First-principles data

Q: What does r2SCAN give for Rh3Zn2 (P4/mmm)?
A: The ε′(633 nm) is -8.6 and the ε″(633 nm) is 20.

Task: estimate the r2SCAN+rVV10 result for Sr8PdZn2 (C2/m).
Answer: average volume per atom 44.1 Å^3/atom

Q: What does r2SCAN give for ScZnSn (P63/mmc)?
A: The B_0 is 74 GPa.

Task: estimate the r2SCAN result for Hf5FeRh4 (P4/mmm).
Answer: NN Hf–Fe separation 2.76 Å and NN Hf–Rh separation 2.77 Å